Calculated properties

SnZnAsP (space group Cc, no. 9), T/K = 600 by r2SCAN → phonon frequency below which 50% of the heat is carried 36 cm-1, phonon frequency below which 90% of the heat is carried 87 cm-1
NbCoLaCaO$_6$ (space group Pc, no. 7), T/K = 300 by r²SCAN+U → phonon frequency below which 50% of the heat is carried 53 cm-1, phonon frequency below which 90% of the heat is carried 192 cm-1
ordered TiGe$_{0.75}$Si$_{0.25}$ (space group P2$_1$/m, no. 11), T/K = 600 by r2SCAN → phonon frequency below which 50% of the heat is carried 82 cm-1, phonon frequency below which 90% of the heat is carried 213 cm-1
AcTlI (space group R-3m, no. 166), T/K = 600 by r²SCAN+rVV10 → phonon frequency below which 50% of the heat is carried 26 cm-1, phonon frequency below which 90% of the heat is carried 82 cm-1
CrAsO$_4$ (space group Pnma, no. 62), T/K = 300 by r²SCAN+U → phonon frequency below which 50% of the heat is carried 77 cm-1, phonon frequency below which 90% of the heat is carried 182 cm-1
Al$_2$S$_3$ (space group R-3c, no. 167), T/K = 600 by r2SCAN → phonon frequency below which 50% of the heat is carried 116 cm-1, phonon frequency below which 90% of the heat is carried 277 cm-1
SnAuLa (space group F-43m, no. 216), T/K = 300 by r2SCAN → phonon frequency below which 50% of the heat is carried 25 cm-1, phonon frequency below which 90% of the heat is carried 107 cm-1
Zr$_3$Si (space group P4$_2$/n, no. 86), T/K = 300 by r2SCAN → phonon frequency below which 50% of the heat is carried 59 cm-1, phonon frequency below which 90% of the heat is carried 104 cm-1
Al$_2$AuAgO$_4$ (space group P-6m2, no. 187), T/K = 300 by r2SCAN → phonon frequency below which 50% of the heat is carried 117 cm-1, phonon frequency below which 90% of the heat is carried 370 cm-1
FeGa$_2$P$_3$O$_{12}$ (space group C2, no. 5), T/K = 300 by r²SCAN+U → phonon frequency below which 50% of the heat is carried 44 cm-1, phonon frequency below which 90% of the heat is carried 134 cm-1
BiNiO(AsO4) (space group P-1), at 600 K by r²SCAN+U → phonon frequency below which 50% of the heat is carried 43 cm-1, phonon frequency below which 90% of the heat is carried 159 cm-1
Sn$_3$Se$_4$ (space group R-3m, no. 166), T/K = 300 by r²SCAN+rVV10 → phonon frequency below which 50% of the heat is carried 41 cm-1, phonon frequency below which 90% of the heat is carried 77 cm-1
Mn$_2$CaSr$_3$O$_5$S$_2$ (space group I-4m2, no. 119), T/K = 300 by r2SCAN → phonon frequency below which 50% of the heat is carried 66 cm-1, phonon frequency below which 90% of the heat is carried 272 cm-1
In$_2$Sr$_3$As$_4$ (space group Pnnm, no. 58), T/K = 300 by r²SCAN+rVV10 → phonon frequency below which 50% of the heat is carried 41 cm-1, phonon frequency below which 90% of the heat is carried 110 cm-1
AlFe$_4$VSi$_2$ (space group R-3m, no. 166), T/K = 300 by r2SCAN → phonon frequency below which 50% of the heat is carried 200 cm-1, phonon frequency below which 90% of the heat is carried 304 cm-1
Os$_3$Ba$_5$O$_{15}$Cl (space group P6$_3$cm, no. 185), T/K = 300 by r2SCAN → phonon frequency below which 50% of the heat is carried 29 cm-1, phonon frequency below which 90% of the heat is carried 130 cm-1